DFT results

[PET-OMat-S (machine-learned potential)] hexagonal Zr₃IrRhNiAl₃ in P-6, no. 174: bulk elastic modulus = 143 GPa
[PBEsol] tetragonal RhCu₂Mg₃ in P4/mmm, no. 123: calculated E_g = 0.00 eV
[LDA] tetragonal ordered In₀.₅Al₀.₅P₀.₅Sb₀.₅ in P-4m2, no. 115: bulk elastic modulus = 64 GPa
[PBEsol] MgBe3Se4 in P-43m: hole eff. mass (directional harmonic avg.) = 0.429 m_0, arithmetic mean of the Voigt and Reuss shear moduli = 34.30 GPa, polycrystalline Young's modulus (Hill) = 88.35 GPa, highest zone-center phonon frequency of the computed cell = 540.3 1/cm, E_mix (ref. MgSe and BeSe, both F-43m) = 72.64 meV atom⁻¹, polycrystalline Poisson's ratio ν (Hill average) = 0.288
[r2SCAN] monoclinic Rb₃LaF₆ in C2/m, no. 12: mean radius of the first coordination shell around the fluorine site = 2.329 Å
[r2SCAN] tetragonal MnFeIr₂ in I-4m2, no. 119: ρ_calc = 15.20 g/cm3, nearest-neighbor distance averaged over all atoms = 2.628 Å, unit cell dimension a = 3.717 Å, lattice parameter c = 7.831 Å, mean bond length between the Mn site and its 12 nearest neighbours = 2.676 Å
[r2SCAN] B8 MgTe, (11-20) biaxial strain, ε = -1.5%: lattice parameter c = 6.762 Å, ρ_calc = 4.880 g/cm3, nearest-neighbor distance averaged over all atoms = 2.934 Å, minimum first-shell coordination distance d_min of Te = 2.934 Å, longest Te–neighbour distance in the first coordination sphere = 2.969 Å, perpendicular strain ε_⊥ along the (11-20) normal = 1.198 % [experiment: unstrained MgTe (wurtzite, P63mc): density = 3.86 g/cm³ (calculated (X-ray) density)]
[HISS] tetragonal CsK₄CuO₂Se in P4/mmm, no. 123: calculated E_g = 3.10 eV
[PET-OMat-S (machine-learned potential)] half-Heusler HfPtGe: volume per atom = 19.6 Å3/atom
[WC] TiW3CN3 in P-6m2 (remark: doubtful: it includes the strain energy of another functional's geometry): heat of formation = -0.81 eV atom⁻¹
[PET-OMAD-S (machine-learned potential)] In3Al2N2P3 in R3m, -1.2% uniaxial strain along [1-100]: volume per atom = 19.0 Å3/atom
[MS-B86bl] hexagonal HfCuP in P-6m2, no. 187: volume per atom = 14.6 Å3/atom
[HSE06] trigonal Ce₂N₂Se in P-3m1, no. 164, -3% biaxial strain parallel to (0001), zero out-of-plane strain: calculated E_g = 1.95 eV
[r2SCAN] cubic Cs₂SCl₆ in Fm-3m, no. 225: heat of formation = -1.23 eV atom⁻¹
[HSE06] tetragonal ordered Hf₀.₅Zr₀.₅TiP in I4mm, no. 107: volume per atom = 16.1 Å3/atom
[PBE0-1/3] trigonal SrSnTeO₆ in P312, no. 149: calculated minimum direct energy gap = 6.537 eV, arithmetic mean of the Voigt and Reuss shear moduli = 50.51 GPa, polycrystalline Young's modulus (Hill) = 130.2 GPa, C11 = 242.9 GPa, C12 = 114.9 GPa, C13 = 52.34 GPa